crystal, symmetry, method, bulk modulus K [GPa]
ordered Sn0.25Ge0.75Se0.125S0.375Te0.5, #6, PET-OMat-S (machine-learned potential), 32